First-principles data

r2SCAN+rVV10 run on PtSnTe4 (P2/m, monoclinic) finished: second-order elastic constant C44 = 35.7 GPa, second-order elastic constant C55 = 23.7 GPa, second-order elastic constant C66 = 11.6 GPa, second-order elastic constant C15 = 3.9 GPa, second-order elastic constant C25 = -13.6 GPa, second-order elastic constant C35 = 11.1 GPa